With r2SCAN, we obtain for Ar at the Σ19 (116) symmetric tilt grain boundary about [1-10] in bcc Mo (substituted for Mo where the boundary is most open, one solute atom per 0.61 nm² of grain boundary) (remark: this method missed its lab check) a ΔE_seg (bulk Mo substitutional reference, negative = exothermic segregation) of -2.91 eV.